A gain peak (mostly the antisymmetric C-H stretch of CH3 bonded to O) in the infrared difference spectrum (after less before, reacting groups only, field normal to the surface, 20 cm-1 line width) of the step O-H* + SiPh(OMe)3 → O-SiPh(OMe)2* + MeOH on α-cristobalite SiO$_{2}$(101) surface with 4.9 single silanol groups per nm² (in-plane cell area of 1.6 nm²) was studied in r2SCAN+rVV10 (remark: not checked against measurements; the product may have lower forms), where its infrared intensity gained (per cell, as that of one line of the same height) equals 15 km/mol.